Computed values

When a neutral Fe vacancy in FeCoAl2 (space group I4/mmm) is calculated with r2SCAN with the RPA's correction, the RPA-corrected E_f(V_Fe) is 0.11 eV.
When the neutral V_Fe defect in Fe₃Al₂Si₃ (space group P1̄) is calculated with r2SCAN with the RPA's correction, the RPA-corrected E_f(V_Fe) is 1.85 eV.